Simulation summary

SevenNet-0 (machine-learned potential) run on rhombohedral Cd5HgSSe5 in R3, neutral H interstitial, 24-site supercell, all Δμ = 0 relative to the elemental phases finished: formation energy = 0.50 eV